Simulation summary

Crystal; Symmetry; Case; Theory; net magnetization [μB/atom]
MnAu3(100) surface; I4/mmm; 4.0 Å thick film; HSE; 1.18
Mg2Sc2Co(101) surface; I4/mmm; 12.3 Å thick film; PBEsol+SOC; 0.05